First-principles data

Task: estimate the HSE06@PBE result for the (11$\bar{2}$0) surface of N-phase NaNbO$_{3}$ (10.8 Å slab).
Answer: ionization potential (IP) 7.72 eV

Task: estimate the DFT-PBEsol result for the (0001) surface of beta-Ge$_{3}$N$_{4}$ (P6$_{3}$/m) (4.6 Å slab).
Answer: average nearest-neighbor distance 1.788 Å, film thickness t from the outermost nuclear positions 3.837 Å and shortest nearest-neighbor distance 1.731 Å

Task: estimate the DFT-PBEsol result for the (0001) surface of rhombohedral In2 S3 (R$\bar{3}$c) (5.9 Å slab).
Answer: specific surface energy 0.34 J/m²

Q: What does DFT-r2SCAN give for the (110) surface of tetragonal Pb1 S2 Sn1 (P4/mmm) (8.7 Å slab)?
A: The calculated minimum direct band gap is 0.343 eV.